DFT results

RPBE ΔSCF on r²SCAN+rVV10 geometries run on uncovered, distorted (100) face of TaN in its cubic phase, surface Ta atom (bonded to 5 N, and to F of the adsorbate; 0.5 Å below the adsorbate-free surface's top heavy atom; one of 2 alike) beside reacted NF3 (split into N (on Ta) and 3 × F (on Ta)), coverage = 0.65/nm2 (remark: its lab check passed, but had no case like this; the thin slab distorts; the surface is metastable, as it has a lower form; the slab is probably too thin, so it may be 0.4 eV off; its calibration, in a metal, may not carry over; other products may be lower) finished: Ta 4f7/2 core-level binding energy relative to EF (calibrated against one experimental peak) = 24.12 eV